r²SCAN gives Ta at the Cu(111)/C-terminated 3C-SiC(-1-1-1) coincidence interface (most favorable segregation site, 1 solute per 0.72 nm², supercell with 13:9 surface cells, rotation angle 13.9°, in-plane strains in SiC of -1.4% and -1.4%) (remark: an idealized interface, with no sites tried inside the SiC) a distance from the Ta solute to the nearest C atom of 2.17 Å, a distance from the Ta solute to the nearest Cu atom of 2.57 Å, a distance from the Ta solute to the nearest Si atom of 2.71 Å, a Bader charge of the Ta solute of 1.72 e, a Hirshfeld-projected local moment on the Ta impurity atom of 0.00 μ_B and a volume of the Voronoi polyhedron around the Ta solute of 11.6 Å³.